Computed values

formula & space group & functional & result \\
\hline
Bi$_{4}$MnSe$_{7}$ & Cm & r2SCAN+rVV10 & barycentre of the filled part of the Se 4p band referenced to the valence band edge E$_{v}$ -2.54 eV \\
C2H6P2S6 & P21/c & r2SCAN+rVV10 & barycentre of the filled part of the S 3p band referenced to the valence band edge E$_{v}$ -2.55 eV \\
NaCeCdCl6 & P-31c & r2SCAN+U & barycentre of the filled part of the Cl 3p band referenced to the valence band edge E$_{v}$ -2.92 eV \\
Br$_{9}$Cs$_{3}$Gd$_{2}$ & R-3c & r2SCAN+rVV10 & barycentre of the filled part of the Br 4p band referenced to the valence band edge E$_{v}$ -1.14 eV \\
Li2CeCu2S4 & C2/m & r2SCAN & barycentre of the filled part of the S 3p band referenced to the valence band edge E$_{v}$ -3.11 eV \\
AcIPd & R-3m & r2SCAN+rVV10 & barycentre of the filled part of the I 5p band referenced to the valence band edge E$_{v}$ -3.61 eV \\
Cs$_{2}$Li$_{2}$NpS$_{4}$ & C2/m & r2SCAN+rVV10 & barycentre of the filled part of the S 3p band referenced to the valence band edge E$_{v}$ -1.69 eV \\
K$_{2}$Yb$_{2}$BiSb & P4mm & r2SCAN+rVV10 & barycentre of the filled part of the Sb 5p band referenced to the valence band edge E$_{v}$ -2.33 eV \\
CoCsSe$_{3}$Y & Cmcm & r2SCAN+rVV10 & barycentre of the filled part of the Se 4p band referenced to the valence band edge E$_{v}$ -2.19 eV \\
KFePuS3 & P21/m & r2SCAN+rVV10 & barycentre of the filled part of the Pu 5f band referenced to the valence band edge E$_{v}$ -0.96 eV; 3p-projected electron count per S site in the occupied bands 4.7; barycentre of the filled part of the S 3p band referenced to the valence band edge E$_{v}$ -3.34 eV \\
SbTeCl & P63mc & r2SCAN+rVV10 & barycentre of the filled part of the Te 5p band referenced to the valence band edge E$_{v}$ -2.41 eV; 3p-projected electron count per Cl site in the occupied bands 5.5; barycentre of the filled part of the Cl 3p band referenced to the valence band edge E$_{v}$ -3.16 eV \\
Ba$_{2}$MgS$_{5}$Th & Cmc2$_{1}$ & r2SCAN+rVV10 & barycentre of the filled part of the S 3p band referenced to the valence band edge E$_{v}$ -1.35 eV \\
GaI$_{4}$K$_{2}$Tl & P2/m & r2SCAN+rVV10 & barycentre of the filled part of the Ga 4s band referenced to the valence band edge E$_{v}$ -3.11 eV; 4p-projected electron count per Ga site in the occupied bands 1.0; 5p-projected electron count per I site in the occupied bands 5.5; barycentre of the filled part of the I 5p band referenced to the valence band edge E$_{v}$ -1.36 eV \\
Cu$_{2}$In$_{2}$STe$_{3}$ & C2 & r2SCAN+rVV10 & barycentre of the filled part of the Te 5s band referenced to the valence band edge E$_{v}$ -11.66 eV; 5p-projected electron count per Te site in the occupied bands 4.5; barycentre of the filled part of the Te 5p band referenced to the valence band edge E$_{v}$ -3.19 eV; 3p-projected electron count per S site in the occupied bands 4.7; barycentre of the filled part of the S 3p band referenced to the valence band edge E$_{v}$ -4.31 eV \\
H$_{2}$KSe$_{2}$Tl & I4/m & r2SCAN & barycentre of the filled part of the H 1s band referenced to the valence band edge E$_{v}$ -4.45 eV; 4p-projected electron count per Se site in the occupied bands 4.7; barycentre of the filled part of the Se 4p band referenced to the valence band edge E$_{v}$ -1.72 eV \\
CrCs$_{3}$Sc$_{2}$Te$_{6}$ & C2/m & r2SCAN+rVV10 & barycentre of the filled part of the Te 5s band referenced to the valence band edge E$_{v}$ -10.67 eV; 5p-projected electron count per Te site in the occupied bands 4.8; barycentre of the filled part of the Te 5p band referenced to the valence band edge E$_{v}$ -2.15 eV \\
Cs2Tl2HgSe4 & P-1 & r2SCAN+rVV10 & barycentre of the filled part of the Hg 5d band referenced to the valence band edge E$_{v}$ -7.16 eV; 4p-projected electron count per Se site in the occupied bands 4.7; barycentre of the filled part of the Se 4p band referenced to the valence band edge E$_{v}$ -1.97 eV \\
CsHPSe$_{3}$ & C2/m & r2SCAN+rVV10 & barycentre of the filled part of the Se 4p band referenced to the valence band edge E$_{v}$ -2.17 eV \\
H$_{2}$I$_{2}$Sn & C2/m & r2SCAN+rVV10 & barycentre of the filled part of the I 5p band referenced to the valence band edge E$_{v}$ -2.03 eV \\
Rb2BaUSe4 & P2/m & r2SCAN+rVV10 & barycentre of the filled part of the U 5f band referenced to the valence band edge E$_{v}$ -0.82 eV; 4p-projected electron count per Se site in the occupied bands 4.9; barycentre of the filled part of the Se 4p band referenced to the valence band edge E$_{v}$ -2.11 eV \\
KScSeTe & R3m & r2SCAN+rVV10 & barycentre of the filled part of the Te 5p band referenced to the valence band edge E$_{v}$ -2.00 eV; 4p-projected electron count per Se site in the occupied bands 5.0; barycentre of the filled part of the Se 4p band referenced to the valence band edge E$_{v}$ -2.65 eV \\
AuInSe$_{2}$ & P4$_{2}$/m & r2SCAN+rVV10 & barycentre of the filled part of the Se 4p band referenced to the valence band edge E$_{v}$ -2.11 eV \\
AtBr$_{3}$In$_{4}$ & Cmmm & r2SCAN+rVV10 & barycentre of the filled part of the Br 4p band referenced to the valence band edge E$_{v}$ -3.46 eV \\
Pd$_{4}$Rb$_{2}$S$_{17}$U$_{6}$ & P4/mnc & r2SCAN & barycentre of the filled part of the U 5f band referenced to the valence band edge E$_{v}$ -0.98 eV; 3p-projected electron count per S site in the occupied bands 4.4; barycentre of the filled part of the S 3p band referenced to the valence band edge E$_{v}$ -3.15 eV \\
AgCsPSe$_{3}$ & P2$_{1}$/c & r2SCAN+rVV10 & barycentre of the filled part of the Se 4p band referenced to the valence band edge E$_{v}$ -2.27 eV \\
BrLaTe & Pnma & r2SCAN+rVV10 & barycentre of the filled part of the Te 5p band referenced to the valence band edge E$_{v}$ -1.60 eV; 4p-projected electron count per Br site in the occupied bands 5.3; barycentre of the filled part of the Br 4p band referenced to the valence band edge E$_{v}$ -4.06 eV \\
AgBi$_{2}$InS$_{5}$ & Cmc2$_{1}$ & r2SCAN & barycentre of the filled part of the In 5s band referenced to the valence band edge E$_{v}$ -6.42 eV; 5p-projected electron count per In site in the occupied bands 1.5; 3p-projected electron count per S site in the occupied bands 4.7; barycentre of the filled part of the S 3p band referenced to the valence band edge E$_{v}$ -2.77 eV \\
Cl$_{6}$InK$_{2}$Mg & R-3m & r2SCAN+rVV10 & barycentre of the filled part of the Cl 3p band referenced to the valence band edge E$_{v}$ -2.78 eV \\
K$_{2}$MnTe$_{6}$Zr$_{2}$ & C2/m & r2SCAN+rVV10 & barycentre of the filled part of the Te 5s band referenced to the valence band edge E$_{v}$ -10.79 eV; 5p-projected electron count per Te site in the occupied bands 4.7; barycentre of the filled part of the Te 5p band referenced to the valence band edge E$_{v}$ -2.37 eV \\
As$_{4}$In$_{2}$Sr$_{3}$ & Pnnm & r2SCAN+rVV10 & barycentre of the filled part of the As 4p band referenced to the valence band edge E$_{v}$ -1.84 eV \\
AgBiS$_{4}$Sr$_{2}$ & P2/m & r2SCAN+rVV10 & barycentre of the filled part of the S 3p band referenced to the valence band edge E$_{v}$ -2.37 eV \\
K4Pu2Br9 & P-3c1 & r2SCAN+U & barycentre of the filled part of the Br 4p band referenced to the valence band edge E$_{v}$ -4.07 eV \\